Simulation summary

Q: What does DD-PBE0 on HSE06 geometries give for Mn replacing Ga adjacent to Sc replacing Ga in wurtzite GaN (charge +1, spin 3/2, about Cs symmetry, nucleus: Ga with 4 N at 1.92 to 1.97 Å, 3.24 Å from the atom with the most spin, mean of 2 alike)?
A: The quadrupole coupling eQVzz/h of ⁶⁹Ga is 16.0 MHz and the net spin on the atom (in its Voronoi cell) is 0.011 electrons.

Task: estimate the DD-PBE0 on HSE06 geometries result for Mn replacing Ga in beta-Ga2O3 (charge -1, spin 5/2, on the Ga site with 6 O at a mean 2.00 Å, about Cs symmetry, nucleus: Ga with 4 O at 1.84 Å, 3.49 Å from the atom with the most spin, mean of 2 alike).
Answer: quadrupole coupling eQVzz/h of ⁶⁹Ga -15.6 MHz and net spin on the atom (in its Voronoi cell) 0.002 electrons